HfMgK$_{2}$Te$_{4}$ (#121)
functional: PBEsol
softest optical mode frequency at q = 0 (negative if unstable): 53.10 cm^-1
⟨ε$_{∞}$⟩: 6.508
n$_{∞}$ (orientational average): 2.551